| Formula | Space group | Case | Method | Result | observed |
|---|---|---|---|---|---|
| K3TeF7 | Cm | - | r2SCAN+rVV10 | density 3.14 g/cm^3; signed distance to the hull of all other phases (positive above) 41 meV atom⁻¹; cohesive energy of the solid 3.75 eV atom⁻¹ | - |
| Zn$_{3}$As$_{2}$ | P4$_{2}$/nmc, tetragonal | - | r2SCAN+rVV10 | density 5.75 g/cm^3; signed distance to the hull of all other phases (positive above) -44 meV atom⁻¹; cohesive energy of the solid 2.43 eV atom⁻¹ | density = 5.578 g/cm³ (D5_9, tetragonal) |
| Y$_{4}$Ba$_{3}$O$_{9}$ | R32, rhombohedral | - | r2SCAN+rVV10 | density 5.60 g/cm^3; signed distance to the hull of all other phases (positive above) 31 meV atom⁻¹; cohesive energy of the solid 6.62 eV atom⁻¹ | - |
| Sr2Au3Sb | Fmmm | - | r²SCAN | density 9.12 g/cm^3; signed distance to the hull of all other phases (positive above) 43 meV atom⁻¹; cohesive energy of the solid 3.58 eV atom⁻¹; N(E$_{F}$) 0.33 per eV per atom | - |
| rhombohedral ULu$_{6}$O$_{12}$ | - | - | r2SCAN+rVV10 | density 9.80 g/cm^3; signed distance to the hull of all other phases (positive above) -10 meV atom⁻¹; cohesive energy of the solid 7.42 eV atom⁻¹ | - |
| AlZr$_{35}$ | P-6m2, hexagonal | treated as non-magnetic | r²SCAN | density 6.38 g/cm^3; cohesive energy of the solid 5.64 eV atom⁻¹; N(E$_{F}$) 0.741 per eV per atom | - |
| HgSr$_{2}$Li | Amm2, orthorhombic | - | r2SCAN+rVV10 | density 4.59 g/cm^3; signed distance to the hull of all other phases (positive above) 12 meV atom⁻¹; cohesive energy of the solid 1.86 eV atom⁻¹; N(E$_{F}$) 0.70 per eV per atom | - |
| SiSe$_{2}$O$_{6}$ | P2$_{1}$/c, monoclinic | - | r2SCAN+D4 | density 4.04 g/cm^3 | - |
| VOBr | Pmmn, orthorhombic | - | r2SCAN+rVV10 | density 4.54 g/cm^3; signed distance to the hull of all other phases (positive above) 15 meV atom⁻¹; cohesive energy of the solid 5.08 eV atom⁻¹ | density = 4.53 g/cm³ (X-ray density) |
| LuScO2I2 | Pmm2 | - | r2SCAN+rVV10 | density 5.76 g/cm^3; signed distance to the hull of all other phases (positive above) 54 meV atom⁻¹; cohesive energy of the solid 5.71 eV atom⁻¹ | - |
| Al$_{3}$SrLiN$_{4}$ | P-1, triclinic | - | r²SCAN | density 3.72 g/cm^3; signed distance to the hull of all other phases (positive above) -16 meV atom⁻¹; cohesive energy of the solid 5.07 eV atom⁻¹ | density = 3.67 g/cm³ (Eu2+-activated phosphor) |
| ZnAl10O16 | R3m | - | r2SCAN+rVV10 | density 3.94 g/cm^3; signed distance to the hull of all other phases (positive above) 35 meV atom⁻¹; cohesive energy of the solid 6.36 eV atom⁻¹ | - |
| In$_{2}$Na$_{2}$GeSe$_{6}$ | Cc, monoclinic | - | r2SCAN+rVV10 | density 4.38 g/cm^3; signed distance to the hull of all other phases (positive above) -5 meV atom⁻¹; cohesive energy of the solid 3.35 eV atom⁻¹ | density = 4.38 g/cm³ (monoclinic, calculated from X-ray cell) |
| Sn$_{4}$NiLa$_{2}$ | Amm2, orthorhombic | - | r²SCAN | density 7.30 g/cm^3; signed distance to the hull of all other phases (positive above) -2 meV atom⁻¹; cohesive energy of the solid 4.37 eV atom⁻¹; N(E$_{F}$) 0.43 per eV per atom | - |
| CoFeV$_{2}$Zr$_{2}$ | Amm2, orthorhombic | - | r²SCAN | density 7.11 g/cm^3; signed distance to the hull of all other phases (positive above) 52 meV atom⁻¹; cohesive energy of the solid 5.13 eV atom⁻¹; N(E$_{F}$) 0.87 per eV per atom | - |
| AlCa$_{3}$As$_{3}$ | Pnma, orthorhombic | - | r²SCAN | density 3.59 g/cm^3; signed distance to the hull of all other phases (positive above) -30 meV atom⁻¹; cohesive energy of the solid 3.90 eV atom⁻¹ | - |